DFT results

Mo$_{4}$S$_{5}$Te$_{3}$ (Pm, #6), Mo$_\text{Te}^{×}$ (site 1 of 3), relative to the pure elements, supercell of 24 atoms
functional: r2SCAN+D3(BJ)
E$_{form}$: 4.2 eV

HfZr$_{2}$TaN$_{4}$ (P3m1, #156), V$_\text{Zr}^{×}$ (site 1 of 2), relative to the pure elements, supercell of 32 atoms
functional: mBEEF
remark: doubtful: it includes the strain energy of another functional's geometry
E$_{form}$: 2.3 eV